With r²SCAN, we obtain for Hf<sub>2</sub>N<sub>3</sub>Y (P-3m1, no. 164) a nearest neighbours (Hf–N) of 2.24 Å and a nearest neighbours (Y–N) of 2.42 Å.
Calculations on C8H5CuN7O2 (P-1) with r²SCAN+rVV10 yield a nearest neighbours (C–H) of 1.08 Å, a nearest neighbours (N–N) of 1.14 Å, a nearest neighbours (C–O) of 1.26 Å, a nearest neighbours (C–N) of 1.31 Å, a nearest neighbours (C–C) of 1.38 Å and a nearest neighbours (Cu–O) of 1.94 Å.
Calculations on IrO<sub>4</sub>Ru (Cmmm, no. 65) with r²SCAN yield a nearest neighbours (Ru–O) of 1.95 Å and a nearest neighbours (Ir–O) of 1.96 Å.
Calculations on CNbSe<sub>2</sub>Ta (P3m1, no. 156) with r²SCAN+rVV10 yield a nearest neighbours (Ta–C) of 2.22 Å, a nearest neighbours (Nb–C) of 2.26 Å, a nearest neighbours (Ta–Se) of 2.61 Å and a nearest neighbours (Nb–Se) of 2.62 Å.
Calculations on AsSc<sub>3</sub>Se<sub>2</sub> (Immm, no. 71) with r²SCAN yield a nearest neighbours (Sc–As) of 2.66 Å and a nearest neighbours (Sc–Se) of 2.73 Å.
With r²SCAN+rVV10, we obtain for BaYAgTe3 (Cmcm) a nearest neighbours (Ag–Te) of 2.78 Å, a nearest neighbours (Y–Te) of 3.09 Å and a nearest neighbours (Ba–Te) of 3.46 Å.
With r²SCAN+rVV10, we obtain for MgZnSe2 (I-42d) a nearest neighbours (Zn–Se) of 2.45 Å and a nearest neighbours (Mg–Se) of 2.56 Å.
Calculations on BiSiTe3 (P-31m) with r²SCAN+rVV10 yield a nearest neighbours (Si–Si) of 2.31 Å, a nearest neighbours (Si–Te) of 2.52 Å and a nearest neighbours (Bi–Te) of 3.16 Å.
Calculations on CInMn<sub>3</sub> (Pm-3m, no. 221) with r²SCAN yield a nearest neighbours (Mn–C) of 2.04 Å and a nearest neighbours (Mn–In) of 2.89 Å.
With r²SCAN, we obtain for cubic perovskite SrCoO3 (Pm-3m) a nearest neighbours (Co–O) of 1.90 Å and a nearest neighbours (Sr–O) of 2.69 Å.
With r²SCAN+U, we obtain for ClMnO<sub>3</sub>Sr<sub>2</sub> (P4/nmm, no. 129) a nearest neighbours (Mn–O) of 1.96 Å, a nearest neighbours (Sr–O) of 2.44 Å and a nearest neighbours (Sr–Cl) of 2.99 Å.
Calculations on alpha-FeO<sub>4</sub>S (Cmcm, no. 63) with r²SCAN+U yield a nearest neighbours (S–O) of 1.46 Å and a nearest neighbours (Fe–O) of 2.04 Å.
With r²SCAN, we obtain for O<sub>6</sub>Sr<sub>2</sub>TeZn (C2/m, no. 12) a nearest neighbours (Te–O) of 1.93 Å, a nearest neighbours (Zn–O) of 2.08 Å and a nearest neighbours (Sr–O) of 2.53 Å.
With r²SCAN, we obtain for Ba<sub>3</sub>N<sub>4</sub>O<sub>9</sub>Si<sub>6</sub> (P3, no. 143) a nearest neighbours (Si–O) of 1.60 Å, a nearest neighbours (Si–N) of 1.73 Å and a nearest neighbours (Ba–O) of 2.70 Å.
Calculations on SrN2 (I4/mmm) with r²SCAN yield a nearest neighbours (N–N) of 1.26 Å and a nearest neighbours (Sr–N) of 2.52 Å.
Calculations on ZnMn3O7 (R-3) with r²SCAN+U yield a nearest neighbours (Mn–O) of 1.85 Å and a nearest neighbours (Zn–O) of 1.95 Å.